First-principles data

MgZnO2 (Pmc21) with In replacing 6.25% of the Mg atoms, i.e. 1.3×10²¹ In atoms per cm³, long-range-ordered alloy, regularly spaced neutral dopants, constrained to the pristine r2SCAN cell, no SO coupling | LAK on r2SCAN geometries (remark: not checked against measurements; the Fermi level is uncertain) | Fermi level position with respect to the conduction band edge (E_F − E_c): 0.964 eV
bulk AlP (F-43m) in which 1.56% of the phosphorus sites are occupied by tellurium (impurity density 3.8×10²⁰ cm⁻³), neutral dopants on a regular lattice, r2SCAN cell of the dopant-free crystal, SOC off | DFT (r2SCAN) (remark: not checked against measurements) | Fermi level position with respect to the conduction band edge (E_F − E_c): 0.222 eV